Simulation summary

crystal; system; method; remark; result
clean (-111)-oriented monoclinic HfO2 surface; "surface Hf atom (bonded to 6 O, and to Cl of the adsorbate; 1.4 Å below the adsorbate-free surface's top heavy atom; one of 4 alike) beside intact adsorbed ZrCl4, coverage 0.76 × 10¹⁴ cm⁻²"; PBEsol ΔSCF on r2SCAN+rVV10 geometries; "its lab check passed, but had no case like this; partly dissociated, with a bond stretched by over 18%; its calibration, in a metal, may not carry over; less sure for a transition metal in a compound"; core-level Hf 4f7/2 binding energy (from the vacuum level of the adsorbate-free surface, calibrated to one measured line) 21.25 eV
reaction Rh(CH2CHCHCH2)(Cp)* + H* → Rh(CH2CHCHCH2)* + CpH* on Rh(111); -; harmonic transition-state theory on RPBE//rev-vdW-DF2; "the saddle is only one stage's, and another may be higher; a lower path, on which other bonds change too, may exist; DFT didn't follow the whole path"; "log10 of the forward rate constant in s⁻¹ (200 °C, per site at unit coverages) -3.0; log10 of the forward rate constant in s⁻¹ (300 °C, per site at unit coverages) -0.3; log10 of the forward rate constant in s⁻¹ (400 °C, per site at unit coverages) 1.6; log10 of the backward rate constant in s⁻¹ (300 °C, per site at unit coverages) 1.1"